At the hybrid DFT (HSE06) level, the (010) surface of SrSnS2 in P21/c, No. 14 (top layer SrSnS, then S, from the bulk band edges) shows a CBM depth below vacuum of 2.16 eV.